Simulation summary

At the PBEsol+DMFT level, the (110) surface of Ti3S (Cmcm) (9.4 Å film) shows a largest paramagnetic-state d-shell local moment at long times of 0.289 Bohr magnetons, a max. d-shell μ_inst of 1.700 Bohr magnetons and a quasiparticle mass enhancement of 1.264.
According to rVV10, neutral Cu in an interstitial position in ZrBr2I2 (No. 2) (30-atom supercell, referenced to the pure elements) (remark: doubtful: it relaxed to a cell whose proportions differ from the given one's by over 8%) has an E_form of 1.36 eV.
At the PET-OMat-S (machine-learned potential) level, the (010) surface of BaCaNi (P21/m) (8.3 Å film) shows a surface energy per unit area of 0.42 J m⁻².
According to r2SCAN+SOC, Cu replacing Pd in PdAu3Ag5Sn3 (No. 156) (site fraction 1/4) has an electronic density of states near the Fermi level (within about 0.4 eV) of 0.328 states/eV per atom.
According to r²SCAN, a neutral vacancy on the P sublattice (site 1 of 3) in Ga8P3As5 (No. 8) (cell size N_atoms = 32) has an average displacement of first-nearest-neighbor atoms away from the defect site of -0.123 Å and a displacement d_max of the most displaced host atom of 0.520 Å.
At the SCAN+rVV10 level, a neutral vacancy on the Zn sublattice (site 2 of 3) in MgLa2Cu3Zn4 (No. 115) (40-atom supercell, referenced to the pure elements) (remark: doubtful: it includes the strain energy of another functional's geometry) shows an E_form of 1.37 eV.
According to HSE06+D3(BJ), Se replacing S (site 1 of 2) in zirconium disulfide (No. 186) (site fraction 1/16) has a ΔE_sub of 0.51 eV.
According to DD-RSH-CAM, Ge replacing P in potassium dihydrogen phosphate (No. 43) (site fraction 1/4) has a theoretical occupied-unoccupied gap of 6.258 eV, a net spin magnetisation per cell of 1 Bohr magnetons and a largest local spin magnetic moment μ_spin of 0.460 Bohr magnetons.